Calculated properties

crystal; space group; case; method; remark; result
InTl2RbBr4; P2/m, monoclinic; -; PET-MAD-S 1.6 (machine-learned potential); -; minimum optical phonon frequency ω_min at the Γ point (imaginary modes negative) -29.60 cm⁻¹
PtMoTi4; P4/mmm, tetragonal; -; HSE03; -; DOS within ~0.4 eV of EF 1.025 states/eV per atom
Hf3TeS2H3Br3; Cm, monoclinic; -; RPA@r²SCAN; -; E_f -1.25 eV atom⁻¹
Al4P2AsSb; R3m; +1.5% biaxial strain in the (0001) plane; PET-OMAD-S (machine-learned potential); -; "strain-induced change in total energy 4.398 meV per atom; direction-averaged in-plane stress σip (positive for tension) 2.017 GPa"
WMoF10; P-1, triclinic; -; rVV10; -; mean atomic volume 13.8 A^3/atom
FeV2; C2/c, monoclinic; at the lattice parameters of Mn2Fe; PET-OMat-S (machine-learned potential); -; minimum optical phonon frequency ω_min at the Γ point (imaginary modes negative) -99.54 cm⁻¹
VTlK2Se4; I-42m, tetragonal; at 1 gigapascals; DFT (PBEsol); doubtful; "ε∞ (isotropic average) 7.302; long-wavelength index of refraction (isotropic average) 2.702"
ZnMgSi2Sb4; I-4, tetragonal; -; HSE06 hybrid DFT; -; effective mass of electrons 0.17 m₀